Computed values

We ran r²SCAN+rVV10 on the reaction Se-Se + H2O → Se-OH + H-Se of one molecule with one Se-Se bond in amorphous As2Se3 network (representative 2.36 Å Se–Se bond, attacked Se with 1 Se + 1 As neighbours, leaving Se with 1 Se + 1 As at 108° to the bond) (remark: not checked against measurements; a learned potential made the glass) and found that its initial-state energy (molecule next to the bond) referenced to the free gas and the bare glass is -0.40 eV.

We ran G0W0 from r²SCAN + r²SCAN relaxation energies on a niobium atom occupying an aluminum lattice site in ordered Ga0.875Al0.125As [F-43m] (alloy with ordered site occupancies) (remark: spin-orbit coupling matters here, and is left out; less sure for a partly filled d or f shell; a charge may not be stable; not converged with the cell's size; not checked against measurements) and found that its (2+/1+) double donor level above the valence band is 0.16 eV.

When Zr on Sc's site next to a vacancy of O in cubic Sc2O3 [Ia-3] (in its lowest form at each charge) is calculated with DD-r²SCAN (remark: not checked against measurements), the lowest principal elastic dipole moment at charge +1 and EF = Ev (positive sign: defect expands the lattice) is 0.7 eV, the middle eigenvalue of the elastic dipole tensor, charge state +1, EF at the valence band maximum (positive for lattice expansion) is 2.2 eV and the largest principal value of the elastic dipole tensor in charge state +1 with the Fermi level at the VBM (positive for lattice expansion) is 2.9 eV.

We ran PW6B95-D3(BJ)//ωB97X-D3(BJ) on the gas-phase abstraction Ru(acac)3 + OH → Ru(CH3C(O)CHC(CH2)O)(acac)2 + H2O (acac: acetylacetonate) (remark: the same calculation in ωB97M-V missed its lab check on activation energies) and found that its enthalpy of activation at 298 K (triplet pathway, from separated reactants) is -21.3 kJ/mol.

When O_i near the a-La2O3/a-SiO2 interface (amorphous La2O3 layer, 1.8 Å away from interface 1, bonded to 4 lanthanum atom(s) when the charge is +2 and 4 when it is -2) is calculated with TASK (remark: one site in one model; includes a wider rearrangement of the stack; the defect moves or rebonds away from this site; not converged with the cell's size; the same calculation in HSE06 missed its lab check), the Hubbard U of the defect level, U_eff, with q = 0 as the middle charge state is 1.04 eV and the Hubbard U of the defect level, U_eff, with q = -1 as the middle charge state is -0.68 eV.

We ran ωB97M-V/SMD//B3LYP-D4 on the second transition state in the aqueous oxidation of the Si-Si bond of SiH2F-SiH3 (a cluster model of silicon) by H2SO5 (3 further explicit waters, etchant at 1 mol/L, its parts already together, multistep oxidation; at this point: Si-O forms, Si-Si breaks, O-O breaks and 2 H transfers) and found that its WBI(Si–Si_leaving) is 0.76, its partial charge on the central Si from IAO population analysis is 1.01 e and its intrinsic atomic orbital (IAO) charge of the departing silicon is 0.34 e.

We ran ωB97M-V/SMD//B3LYP-D4 on the aqueous cleavage of the Hf-N bond of HfF3-NHHf(OH)3 (a cluster model of the oxidised surface of a nitride of Hf) by water (3 further explicit waters, in pure water, hydrolysis) (remark: this method missed its lab check; includes the metal's uptake of water; the metal may hold too few waters; forms with a further bridge, which can be much lower, were left out) and found that its Gibbs free energy of association of the separated reactants into the reactant complex at 25 °C is -204.4 kJ/mol, its Gibbs free energy of activation for Hf–N bond cleavage at 25 °C relative to the separated reactants is -144.3 kJ/mol and its ΔGPC relative to isolated reactants (T = 25 °C) is -233.9 kJ/mol.

We ran rev-vdW-DF2 on Rh(CH2CHCH2)(CO)2 adsorbed on Al/Rh-terminated RhAl(110) precovered with 4.0 Al(CH3) per nm² (1.01 nm² cell) (remark: this method missed its lab check on clean surfaces; an adsorbed state may be short-lived) and found that its energy of adsorption (negative = exothermic) is -2.54 eV and its shift in adsorption energy vs. the clean surface (positive if weaker) is 0.42 eV.

We ran PBEsol on r²SCAN geometries on an additional Au atom in organosilicate glass (SiCOH) with a 25% fraction of CH2 bridging groups (lowest-energy site per supercell, averaged over supercells) (remark: not checked against measurements; the glass is a bond-switching model; inside a band) and found that its (3+/1+) transition level above the valence band is -0.49 eV.

We ran r²SCAN+rVV10 on a surface Ta atom (bonded to H and 10 Ta; level with the adsorbate-free surface's top heavy atom) beside reacted AlMe2Cl (split into C2H5Al (on Ta), H (on Ta) and Cl (on Ta)) on bare Ta(110) surface (adsorbate coverage of 0.81 per nm²) (remark: other products may be lower) and found that its bond length d(Ta-H) is 1.90 Å, its smallest bonded Ta–Ta distance is 2.75 Å and its maximum Ta–Ta bond length is 3.30 Å.

We ran HSE06 on r²SCAN geometries on an In atom (bonded to 6 O at 2.14 to 2.26 Å) in amorphous InZnO_x (In/Zn = 2/1) (sample 6, generated by quenching, no defect introduced) (remark: such values missed their lab check, which had only other elements; a learned potential made the glass; the sign means little, as η is near 1) and found that its indium-115 quadrupolar coupling C_Q is 183 MHz.

When Ta substituting for Si at the coincidence interface of Si-terminated CoSi2(111) with Ta-terminated WC-type TaN(0001) (solute coverage 1 atom per 0.86 nm², 7:12 coincidence cell, 10.9° rotation, TaN strained -2.2% and -2.2%) is calculated with RPBE (remark: the same calculation in r2SCAN missed its lab check; an idealized interface, with no sites tried inside the TaN; the conductor would break within itself first), the solute-induced change in the work of separation per solute atom in the Rice-Wang model, solute on the TaN side after fracture (negative = embrittling) is 3.33 eV.

We ran TASK on r²SCAN+rVV10 geometries on a polar Pca2_1 Hf0.5Zr0.5O2(001) slab between the Ta faces of two TaN(111) electrodes shorted together (8 cation planes thick, ordered alloy, rock-salt TaN strained to fit the film, abrupt single-domain model, polarization counted from cubic fluorite, with 1/2 O removed for each outermost cation at its top interface) (remark: not checked against measurements; an electrode reconstructed; such voltages were far off in lab checks, mostly with the wrong sign) and found that its top-minus-bottom electron barrier asymmetry at D = 0, expressed as a voltage is -0.56 V.

We ran r²SCAN+rVV10 on a shorted capacitor of polar (Pca21) Hf0.5Zr0.5O2 (111) between Pt(111) electrodes (6 cation planes thick, ordered alloy, fcc Pt strained to fit the film, abrupt single-domain model, polarization counted from cubic fluorite, with 1/2 H added for each outermost cation at its top interface, polarized toward the top interface, at the interface that the polarization points away from) (remark: not checked against measurements; an electrode reconstructed) and found that its film–electrode spacing, measured from the outermost cations to the first electrode plane is 3.01 Å, its buckling of the first electrode layer is 0.15 Å, its area-normalized Bader charge of the adjacent half-electrode is 0.38 e/nm², its average Bader charge of the film's outermost O atoms is -1.21 e and its signed distance from the film's outermost cation plane to its outermost oxygen atom (outward positive) is 1.08 Å.

We ran PW6B95-D3(BJ)//ωB97X-D3(BJ) on the reactant complex of the gas-phase protolysis Cu(iPr-amd) + CH3CH(CH3)OH → Cu(CH3CH(CH3)O) + HiPr-amd (singlet; HiPr-amd: N,N'-diisopropylacetamidine, iPr-amd: N,N'-diisopropylacetamidinate) (remark: not checked against measurements) and found that its enthalpy relative to the separated reactants at 298 K is -86.1 kJ/mol.

When vacancy-mediated yttrium diffusion in CMo [P-6m2] (on the Mo sublattice, in a pair with one Mo vacancy) is calculated with PBEsol on r²SCAN geometries (remark: not checked against measurements), the solute–vacancy binding enthalpy at 0 K (positive when the pair is bound) is 1.35 eV.